| crystal | symmetry | system | method | remark | result |
|---|---|---|---|---|---|
| SnGeSiO6 | P2 | - | GGA-PBE | - | electron effective mass m* 0.48 m_e |
| lead strontium zirconium oxide (PbSrZr2O6) | P4/mmm, No. 123 | lattice fixed to that of BaSrZr2O6 | r²SCAN | doubtful | reciprocal of the direction-averaged inverse hole effective mass 1.534 m_e |
| hafnium tantalum carbide (HfTa2C3) | Cmcm, No. 63 | - | GGA-PBE | - | calculated bandgap 0.00 eV |
| Bi4TeSe5 | - | two-dimensional crystal | r²SCAN | doubtful | CBM depth below vacuum 4.96 eV |